rev-vdW-DF2//r2SCAN+rVV10 predicts that HfCl4 adsorbed on a full inhibitor layer of (dimethylamino)trimethylsilane (bound by SiMe3(NMe2) + H* → SiC3H9* + C2H7N; 3.1 per nm²), less one molecule per cell, on OH-covered m-HfO$_2$($\bar{1}$11) (terminal hydroxyls: 2.3 nm⁻², bridging hydroxyls: 2.3 nm⁻²) (surface cell area 1.31 nm²) (remark: not checked against measurements; the reference layer relaxed to a lower form) has an adsorption energy of the intact molecule, negative when bound of -1.97 eV.
r2SCAN+rVV10 predicts that the reaction [C7H5O2]* + HfCl4 → Cl* + [C7H5O2]HfCl3* at a full inhibitor layer of benzoic acid (bound by PhCOOH → C7H5O2* + ½ H2; 5.4 per nm²) on clean copper (111) surface (surface cell area 1.48 nm²) (remark: not checked against measurements; a chelated product may be lower; includes a rearrangement of the surface) has an adsorbed-product state energy with respect to the isolated reactants of -0.71 eV.
transition-state theory on optB88-vdW//r2SCAN+rVV10 predicts that the reaction [C5H4N]* + Ru(tmm)(CO)3 → [C5H4N]Ru(tmm)(CO)2* + CO (Ru(tmm)(CO)3 = tricarbonyl(trimethylenemethane)ruthenium) at a full inhibitor layer of pyridine (bound by pyridine → C5H4N* + ½ H2; 4.7 per nm²) on clean tungsten (110) surface (supercell area 1.48 nm², p$_{gas}$ = 10 Pa) (remark: not checked against measurements; from a constrained structure, not a true saddle; other bonds change too; the final products' energy is unknown; with estimated vibrations) has a base-10 logarithm of the per-site net rate in s⁻¹ at 150 °C, assuming no competing reactions of -33.6.
transition-state theory on rev-vdW-DF2//r2SCAN+rVV10 predicts that the reaction [C5H7O2]* + Ru(cymene)(chd) → [C5H7O2]Ru(cymene)* + chd (Ru(cymene)(chd) = (1,3-cyclohexadiene)(p-cymene)ruthenium) at a full inhibitor layer of acetylacetone (enol) (bound by Hacac → C5H7O2* + ½ H2; 3.4 per nm²), less one molecule per cell, on bare TiN(100) (1.78 nm² cell, gas at 10 Pa) (remark: not checked against measurements; a higher saddle may lie on the way; from a constrained structure, not a true saddle; with estimated vibrations) has a decadic logarithm of the reaction probability per incident molecule at 250 °C of -30.5.
rev-vdW-DF2//r2SCAN+rVV10 gives the reaction Hf(NMe2)4 → HfC8H24N4(H)* (in which its N bonds to the surface's H, with what it took from the surface in brackets; Hf(NMe2)4 = tetrakis(dimethylamido)hafnium) on Ru(0001), with a full layer of H in fcc hollows (1.01 nm² cell) (remark: not checked against measurements) a reaction energy to the adsorbed products relative to the separated reactants (annealed surface) of -1.31 eV.
transition-state theory on HSE06-D3(BJ)//r2SCAN+rVV10 gives the reaction O-H* + Ru(EtCp)2 → O-Ru(EtCp)* + EtCpH (Ru(EtCp)2 = bis(ethylcyclopentadienyl)ruthenium) at a full inhibitor layer of octylphosphonic acid (bound by OctPO3H2 + OH* → PC8H18O3* + H2O; 4.1 per nm²), less one molecule per cell, on a-SiO$_2$ with a surface OH coverage of 4.1 per nm² (supercell area 1.45 nm², p$_{gas}$ = 10 Pa) (remark: not checked against measurements; from a constrained structure, not a true saddle; one patch of a glass that a learned potential made; the reference layer relaxed to a lower form; the separated products may be too high; the slab has a lower form; with estimated vibrations) a base-10 logarithm of the per-site net rate in s⁻¹ at 150 °C, assuming no competing reactions of -39.7, a base-10 logarithm of the per-site net rate in s⁻¹ at 250 °C, assuming no competing reactions of -32.8 and a base-10 logarithm of the per-site net rate in s⁻¹ at 350 °C, assuming no competing reactions of -28.0.
transition-state theory on r2SCAN+rVV10 gives the reaction Ru(EtCp)2 → C14H17Ru* + H* (by C-H scission, on the surface's metal atoms; Ru(EtCp)2 = bis(ethylcyclopentadienyl)ruthenium) at a full inhibitor layer of (dimethylamino)trimethylsilane (bound by SiMe3(NMe2) → SiC5H14N* + ½ H2; 2.0 per nm²), less one molecule per cell, on bare tetragonal W2N(001), of the β-Mo2N type (1.46 nm² cell, gas at 10 Pa) (remark: not checked against measurements; an unconfirmed saddle; its electronic state is in doubt; the slab has a lower form; with estimated vibrations) an Arrhenius activation energy of the reaction from the adsorbed state at 250 °C of 0.53 eV, a log₁₀ of the Arrhenius prefactor for the surface reaction starting from the adsorbed state, in s⁻¹, at 250 °C of 13.1, a log10 k$_{fwd}$ (k$_{fwd}$ in s⁻¹, adsorbed reactant) at 250 °C of 8.0, a base-10 logarithm of the reverse rate coefficient in s⁻¹ at 250 °C of -0.1 and a decadic logarithm of the reaction probability per incident molecule at 250 °C of 0.0.
optB88-vdW//r2SCAN+rVV10 predicts that the reaction Ru(EtCp)* + H2 → RuH(EtCp)* + H* (with that H on an atom that held the fragment) on amorphous Ta$_2$O$_5$ at 4.7 OH·nm⁻² bearing the O-Ru(EtCp)* species left when Ru(EtCp)(dmpd) reacts with O-H* and loses its dmpd ligand as Hdmpd (surface cell area 1.27 nm²) (remark: not checked against measurements; one patch of a glass that a learned potential made; the precursor's own reaction is doubtful; the slab has a lower form) has a transition-state energy referenced to the reactants at infinite separation of 0.87 eV and an adsorbed-product state energy with respect to the isolated reactants of 0.22 eV.
transition-state theory on rev-vdW-DF2//r2SCAN+rVV10 gives bis(ethylcyclopentadienyl)ruthenium adsorbed on a full inhibitor layer of acetylacetone (enol) (bound by Hacac + OH* → C5H7O2* + H2O; 2.5 per nm²) on disordered RuO2 layer on Ru(0001), with 3.8 OH per nm² (a model of ruthenium's native oxide) (1.57 nm² cell) (remark: not checked against measurements; its electronic state is in doubt; one patch of a glass that a learned potential made; with estimated vibrations) an activation energy for molecular desorption from the Arrhenius equation at 250 °C of 1.03 eV, a lg(k$_{des}$/s⁻¹), molecular desorption, T = 150 °C of 6.0, a lg(k$_{des}$/s⁻¹), molecular desorption, T = 250 °C of 8.4 and a lg(k$_{des}$/s⁻¹), molecular desorption, T = 350 °C of 9.9.
rev-vdW-DF2//r2SCAN+rVV10 gives tetrakis(dimethylamido)hafnium adsorbed on a full inhibitor layer of aniline (bound by aniline + OH* → C6H6N* + H2O; 4.9 per nm²), less one molecule per cell, on hydroxylated wz-ZnO(0001) slab with a bridging OH surface density of 5.6 nm⁻² (surface cell area 1.44 nm²) (remark: not checked against measurements; the polar slab has an unscreened field) an adsorption energy of the intact molecule, negative when bound of -0.62 eV.
HSE06-D3(BJ)//r2SCAN+rVV10 with a ωB97M-V cluster correction predicts that the reaction Si-H* + RuO4 → Si-(RuO4·H)* on H/Si(110) (1 H on each first-layer Si) (surface cell area 1.25 nm²) (remark: r2SCAN+rVV10 missed its lab check on barriers; a lower path may exist) has a transition-state energy referenced to the reactants at infinite separation of 0.00 eV.
transition-state theory on r2SCAN+rVV10 predicts that MoF6 adsorbed on a full inhibitor layer of ethanol (bound by EtOH → C2H5O* + ½ H2; 5.9 per nm²) on bare Mo(110) (1.54 nm² cell, gas at 10 Pa) (remark: not checked against measurements; the adsorbed precursor is ionized, so this holds only at about one per cell; with estimated vibrations) has a common logarithm of the fraction of sites occupied by the intact molecule at equilibrium at 400 °C, disregarding reactions of 0.0.
transition-state theory on rev-vdW-DF2//r2SCAN+rVV10 predicts that the reaction RuO4 → RuO3(H)* + O(H)* (in which its Ru-O bond parts, with what it took from the surface in brackets) on 4H-SiC(0001) with 1 ML of H (one atop each surface Si) (supercell area 0.98 nm², p$_{gas}$ = 10 Pa) (remark: this method missed its lab check on sticking probabilities; on the hexagonally stacked one of this polytype's two terraces) has a log10 k$_{fwd}$ (k$_{fwd}$ in s⁻¹, adsorbed reactant) at 250 °C of 8.2.
HSE06-D3(BJ)//r2SCAN+rVV10 gives the reaction Mo(CO)3(cht·H)* + H2 → MoH(CO)3(cht·H)* + H* (with that H on an atom that held the fragment) on amorphous WO3 with 4.1 OH per nm² (a model of tungsten's native oxide), carrying the product of O-H* + Mo(cht)(CO)3 → O-Mo(CO)3(cht·H)* (surface cell area 1.46 nm²) (remark: not checked against measurements; a product has no bond to the surface, and might desorb; one patch of a glass that a learned potential made; other bonds change too; the precursor's own reaction is doubtful) an adsorbed-product state energy with respect to the isolated reactants of -0.14 eV.
r2SCAN+rVV10 predicts that the reaction aniline → C6H6N* + H* (by C-H scission, on the surface's metal atoms) on clean distorted cubic-phase TaN(100) (surface cell area 1.54 nm²) (remark: this method missed its lab check on barriers; a structure isn't fully relaxed; its electronic state is in doubt; the ideal slab's distortion is peculiar to this cell) has a reaction barrier from the adsorbed state of 1.31 eV and a transition-state energy referenced to the reactants at infinite separation of -1.07 eV.
rev-vdW-DF2//r2SCAN+rVV10 gives the reaction C2H5O* → C2H4O + H* at a full inhibitor layer of ethanol (bound by EtOH → C2H5O* + H*; 5.1 per nm²) on clean C54-TiSi$_2$(001) surface (surface cell area 1.57 nm²) (remark: r2SCAN+rVV10 missed its lab check on layers' densities and losses; the slab has a lower form) an energy of reaction to the adsorbed products of 1.50 eV, a ΔE$_{rxn}$ (separated products) of 2.24 eV and an E$_{des}$ of the gaseous product of 0.75 eV.
r2SCAN+rVV10 predicts that the reaction N-H* + HfCp(NMe2)3 → N-Hf(C5H5)(NMe2)2* + HNMe2 (HfCp(NMe2)3 = (cyclopentadienyl)tris(dimethylamido)hafnium) on β-Si$_3$N$_4$(0001) functionalized with Si-H (6.0 nm⁻²) and NH (6.0 nm⁻²) (surface cell area 1.50 nm²) (remark: this method missed its lab check on barriers) has a reaction barrier from the adsorbed state of 1.51 eV and a transition-state energy referenced to the reactants at infinite separation of 0.74 eV.
transition-state theory on r2SCAN+rVV10 predicts that the reaction C4H12NSi* + H2 → C4H13NSi + H* at a full inhibitor layer of bis(dimethylamino)dimethylsilane (bound by SiMe2(NMe2)2 + H* → SiC4H12N* + C2H7N; 2.8 per nm²) on wz-CoO(0001) with 5.7 bridging OH nm⁻², as a model of the native oxide on cobalt (supercell area 1.40 nm², p$_{gas}$ = 10 Pa) (remark: this method missed its lab check on layers' densities and losses; a higher saddle may lie on the way; with estimated vibrations) has a log₁₀ of the Arrhenius prefactor for the surface reaction starting from the adsorbed state, in s⁻¹, at 250 °C of 9.4 and a log10 k$_{fwd}$ (k$_{fwd}$ in s⁻¹, adsorbed reactant) at 250 °C of -12.6.
HSE06-D3(BJ)//r2SCAN+rVV10 predicts that tricarbonyl(trimethylenemethane)ruthenium adsorbed on a full inhibitor layer of ethanol (bound by EtOH + OH* → C2H5O* + H2O; 3.4 per nm²) on a-MoO$_3$ with 4.1 OH/nm² (Mo native oxide model) (surface cell area 1.46 nm²) (remark: not checked against measurements; one patch of a glass that a learned potential made) has an adsorption energy of the intact molecule, negative when bound of -0.76 eV.